We ran r2SCAN on r2SCAN+rVV10 geometries on reacted SiCl2 (turned into Cl2HOSi (with OH from the slab, on Si)) on α-cristobalite SiO2(101) with 4.9 Q³ silanols/nm² (surface coverage 0.61 nm⁻²) (remark: other products may be lower) and found that its adsorption-induced vacuum level shift ΔE_vac (relative to the surface without adsorbate) is 0.12 eV.